DFT (PBEsol) run on IrAl (Pm-3m), Si on Ir's site (remark: not checked against measurements) finished: relative formation energy of Si (most stable site = 0) under extreme Ir-rich conditions, at which a native defect forms at no energy cost = 2.74 eV, relative formation energy of Si (most stable site = 0) under extreme Al-rich conditions, at which a native defect forms at no energy cost = 2.41 eV, formation energy relative to the most stable Si site, at the midpoint of the chemical potential range = 2.58 eV